Calculated properties

Within PBEsol, orthorhombic Zr7Cr (Cmmm) (remark: without LO-TO splitting) is found to have a highest zone-center phonon frequency of 207 cm⁻¹.

Within PBEsol, Ga2Al2B2Sb3P3 (C2) is found to have a longitudinal speed of sound in a polycrystal of 5.634 km/s, a transverse speed of sound in a polycrystal of 3.212 km/s and an elastic Debye temperature of 387.8 K.

Within r2SCAN0, NaClF2 (C2/m) is found to have a theoretical band gap of 5.46 eV.

tetragonal CdHgZn2S4 (I-4) (on the lattice of CdHgZn2Se4) was studied in PET-OMAD-S (machine-learned potential), where its lowest optical phonon at the zone centre (negative if imaginary) equals 47.52 cm⁻¹.

Within r²SCAN, monoclinic yttrium monoaluminate (P2_1/m) is found to have a hole mass (harmonic mean over directions) of 1.907 m_e.

rhombohedral LiMgP (R-3m) was studied in TASK, where its hole mass (harmonic mean over directions) equals 0.658 m_e.

trigonal Pb4Cu2SeTe5 (P3m1) was studied in PBEsol, where its formation energy equals -0.17 eV per atom.

Within HSE06, triclinic CuGeF6 (P-1) (-1.5% biaxial strain in the (001) plane, other dimensions held) is found to have a theoretical band gap of 4.57 eV.

Within r²SCAN, trigonal Cs2RbCl3 (P-3m1) is found to have a volume of 40.5 Å³ per atom.

Within MACE-MPA-0 (machine-learned potential), rhombohedral LaIrCuZn (R3m) is found to have a bulk modulus of 75 GPa.

tetragonal Rb2NaNbO4 (I-42m) was studied in PBEsol, where its formation energy equals -2.13 eV per atom.

Within PBEsol+SOC, tetragonal AgCdSn (I4mm) (remark: doubtful) is found to have a mean Fermi velocity of 10.59 10⁵ m/s.

Within r²SCAN, rhombohedral ZnMg3S3Se (R3m) (+0.5% biaxial strain in the (11-20) plane) is found to have a lowest optical phonon at the zone centre (negative if imaginary) of 44.70 cm⁻¹, a mean electronic relative permittivity of 4.287 and a long-wavelength refractive index (mean over directions) of 2.070.

Rb2SrIn (P4/mmm) was studied in r2SCAN+SOC, where its volume equals 57.0 Å³ per atom.

monoclinic strontium triarsenide (C2/m) was studied in WC (remark: doubtful: it includes the strain energy of another functional's geometry), where its formation energy equals -0.60 eV per atom.

Within PBEsol, monoclinic Rb2TiF4Cl2 (C2/m) (remark: doubtful) is found to have a mean electron effective mass of 9.30 electron masses.

zinc-blende MgSe (F-43m) (-1.2% biaxial strain in the (111) plane) was studied in r²SCAN, where its volume equals 25.9 Å³ per atom.

tetragonal Ca2OPo (P4/nmm) was studied in HSE06, where its volume equals 23.9 Å³ per atom.

Within PBEsol, CuPt-ordered InAlP2 (at 6 GPa) (remark: without LO-TO splitting) is found to have a highest zone-center phonon frequency of 455 cm⁻¹.

Within HSE06, cubic NbNiCuIn (F-43m) is found to have a bulk modulus of 165 GPa.

YRhInAl4 (P4/mmm) was studied in r²SCAN, where its volume equals 18.8 Å³ per atom.

Within M08-HX, rhombohedral Sr2AuO2Br (R-3m) (on the lattice of Sr2AgO2Br) is found to have a theoretical band gap of 6.40 eV.

Ca8SnGeP2 (I4/mmm) was studied in PBEsol (remark: without LO-TO splitting), where its highest zone-center phonon frequency equals 222 cm⁻¹.

Within PBEsol, tetragonal CsGaTe2 (P4_2/m) is found to have a bulk modulus of 7 GPa.